Simulation summary

| compound | symmetry | case | method | remark | result |
|---|---|---|---|---|---|
| amorphous InGaZnO4 with 6.9 OH per nm² | - | etch step *Ga + *OH + HF(g) + H2O(g) → *Ga-F + H2O(g) + H2O(g) (HF turning OH into H2O, with H2O as the proton's relay, with its F going to Ga), 1.16 nm² cell | HSE06-D3(BJ)//r²SCAN+rVV10 | not checked against measurements; one patch of a glass that a learned potential made; the surface is metastable, as it has a lower form | coadsorption energy of the two molecules before reaction (negative = bound) -1.70 eV; ΔE (separated reactants → separated products) -0.34 eV; reaction energy from the separated reactants to the separated products, at the best site found -0.36 eV; final-state energy before desorption, relative to the separated reactants -1.55 eV; total desorption energy of both gaseous products 1.21 eV |
| Cu | Fm-3m, No. 225 | freestanding 1.77 nm thick membrane with (110) surface orientation, made, conduction along [1-10] at 300 K, 14 atomic planes thick | RPBE on rescaled r²SCAN geometries | not checked against measurements | conductance per unit width in the ballistic limit 26.5 G₀/nm; Sharvin conductance per unit area 1.13 ×10¹⁵ S/m²; ballistic conductance per unit area relative to bulk 1.01; CRTA conductivity divided by the bulk value at identical τ 0.956 |
| antipolar o-ZrO2 (Pbca) containing 6.25% Y and 3.12% Si on a cation basis plus compensating V_O on 1.56% of the O sublattice | - | no applied stress, one SQS realization with cell contents Zr29Y2SiO63 | DFT (PBEsol) | not checked against measurements | shortest axis of the pseudocubic unit cell 5.042 Å; intermediate-length cell edge in the pseudocubic setting 5.092 Å; long-axis lattice parameter of the pseudocubic cell 5.242 Å |
| the reaction Ta(CO)4* → Ta(CO)3* + CO* on N-terminated ε-TaN(10-11) | - | - | harmonic transition-state theory on r²SCAN+rVV10//rev-vdW-DF2 | the same calculation in rev-vdW-DF2 missed its lab check on barriers | log10 k_f(200 °C) in s⁻¹ 8.2; log10 k_f(300 °C) in s⁻¹ 8.9; log10 k_f(400 °C) in s⁻¹ 9.4; common logarithm of the rate constant of the back reaction in s⁻¹ per site, at 300 °C and unit coverages 3.9 |
| a-In-Ga-O (cation ratio In:Ga = 1:1) | - | Ga atom (bonded to 4 O; 3.50 Å from the defect) at an O vacancy (charge +2; the missing O was bonded to 1 In and 2 Ga; nearest metals Ga at 1.9 Å, In at 2.5 Å, Ga at 2.7 Å, In at 3.4 Å and Ga at 3.5 Å) | DFT (r2SCAN) | such values missed their lab check; a learned potential made the glass; includes a lasting rearrangement of the glass; the sign means little, as η is near 1 | ⁷¹Ga QCC (C_Q) -12.0 MHz; electric-field-gradient (EFG) asymmetry η 0.99 |
| O(2×1)/Mo(110) with threefold-hollow adsorption at θ_O = 0.5 | - | F atom (bonded to 3 Mo of the surface) of reacted HF (split into F (on Mo) and H (on Mo)), coverage = 0.89/nm2 | r²SCAN on r²SCAN+rVV10 geometries | other products may be lower | Bader charge on F in the ground state -0.71 e; Bader charge on core-ionised F, counting the hole's positive charge -0.06 e; extra electrons in the adsorbate's Bader volumes with the core hole relative to the ground state (overestimate of charge transfer) 0.35 |
| (0001) face of beta-Si3N4 carrying 6.0 NH2 and 6.0 NH groups per square nanometer | - | etch step (*N)2SiF2 + HF(g) + MeOH(g) → (*N)SiF3 + *NH + CH3OH(g) (HF breaking the Si-N back bond, with MeOH as the proton's relay; once the site has reacted with 1 HF; the site also has a dative bond to *NH2), simulation box with 1.50 nm² in-plane area | HSE06-D3(BJ)//r²SCAN+rVV10 | r2SCAN+rVV10 missed its lab check on barriers; a lower path may exist | energy of the transition state with respect to the infinitely separated reactants -0.03 eV; activation energy of the reverse reaction starting from the adsorbed products 0.96 eV |
| dissociation of adsorbed AlH(CH3)2 into adsorbed AlH(CH3) and CH3 on mixed Al/Ni-terminated NiAl(110) precovered with 12.8 aluminum atoms per nm² | - | slab area 0.94 × 10⁻¹⁴ cm² per cell | harmonic transition-state theory on optB88-vdW//rev-vdW-DF2 | the same calculation in rev-vdW-DF2 missed its lab check on clean surfaces' barriers; the surface itself rearranges | log10 k_f(200 °C) in s⁻¹ 9.7; log10 k_f(300 °C) in s⁻¹ 10.2; log10 k_f(400 °C) in s⁻¹ 10.5; log10 of the reactive sticking coefficient at 300 °C 0.0 |
| SiI3 adsorbed on the Si-terminated C54 TiSi2(111) surface | - | - | rev-vdW-DF2 | - | nearest surface Si distance from adsorbate I 3.06 Å; nearest surface Ti distance from adsorbate Si 2.57 Å; shortest Si(adsorbate)–Si(surface) bond length 2.80 Å; d_max(I-Si) within the adsorbate 2.63 Å |
| a-Ta2O5 slab with 4.7 surface OH per nm² | - | reaction MoCl5 → MoCl4* + Cl* at a full inhibitor layer of acetic acid (bound by AcOH + OH* → C2H3O2* + H2O; 3.9 per nm²), less one molecule per cell,, 1.27 nm² supercell, gas pressure 10 Pa | transition-state theory on rev-vdW-DF2//r²SCAN+rVV10 | not checked against measurements; in the adsorbed product the ligand only bridges to the surface; one patch of a glass that a learned potential made; the product can fall back, so it assumes a further step that takes 1 s; the slab has a lower form; with estimated vibrations | log10 of the net rate per site in s⁻¹ at 250 °C, ignoring competing reactions -7.7; log10 of the net rate per site in s⁻¹ at 400 °C, ignoring competing reactions -8.4; log10 of the net rate per site in s⁻¹ at 550 °C, ignoring competing reactions -9.3 |
| gas-phase reaction Si(OiPr)4 + H2S → Si(OiPr)3(SH) + iPrOH | - | - | CCSD(T)//PBE0-D3(BJ) | not checked against measurements | molar enthalpy of reaction, Δ_rH_m, at 298 K 64.2 kJ/mol |
| aqueous conversion of [Fe(C2H8N2)(OH)(H2O)3]²⁺ (octahedral, sextet, ligand bound by 2 amine N) to [Fe(C2H9N2)(OH)2(H2O)3]²⁺ (octahedral, sextet, ligand bound by 1 amine N, protonated at amine N) | - | balanced by liquid water; ligand, in any protonation state: ethylenediamine | ωB97M-V/SMD//B3LYP-D4 with no outer waters | not checked against measurements | standard Gibbs free energy change at 25 °C 20.0 kJ/mol |
| CH2N_ad → CH2_ad + N_ad on IrSi (011) (Si-terminated, axes b < a < c) | - | - | harmonic transition-state theory on optB88-vdW//rev-vdW-DF2 | the same calculation in rev-vdW-DF2 missed its lab check on barriers | log10 k_f(200 °C) in s⁻¹ -8.9; log10 k_f(300 °C) in s⁻¹ -5.4; log10 k_f(400 °C) in s⁻¹ -2.8; common logarithm of the rate constant of the back reaction in s⁻¹ per site, at 300 °C and unit coverages 3.6 |
| one Mn atom on a free-standing pristine TaS2 monolayer with the trigonal prismatic 1H structure | - | - | r²SCAN+rVV10 on rev-vdW-DF2 geometries | not checked against measurements; assumes that the spin changes freely; noisy, as this method makes the sheet falsely magnetic | permeation barrier across the sheet, referenced to the landing site 3.90 eV |
| Si₂Ge≡Ge• centre near the SiO2/relaxed Si0.5Ge0.5(001) interface | - | 0.9 Å into the Si0.5Ge0.5 from interface 1, total charge 0, reaction: Ge• + H2 → Ge-H + H | HSE06 + transition-state theory with a kT/h prefactor | one path at one site in one model; the released atom ends up bonded, not free; this method missed its lab check | log₁₀ of the forward reaction rate (s⁻¹) including zero-point energy at 125 °C -3.1; log₁₀ of the forward reaction rate (s⁻¹) including zero-point energy at 400 °C 3.7; log10 of the backward rate constant in s⁻¹, including ZPE correction, at 125 °C -0.2; log10 of the backward rate constant in s⁻¹, including ZPE correction, at 400 °C 5.4 |
| gas-phase dissociative electron attachment e⁻ + ZnMe2(thf) → ZnMe(thf) + CH3⁻ | - | thf: tetrahydrofuran | ωB97M-V//ωB97X-D3(BJ) | not checked against measurements | thermodynamic threshold energy at 0 K 3.19 eV |